triclinic Fe2Sb2SeS [P-1]
functional: HSE06
formation energy: 0.00 eV per atom

tetragonal Ru4Ni3PtAl8 [I4/mmm]
functional: PBEsol
formation energy: -0.78 eV per atom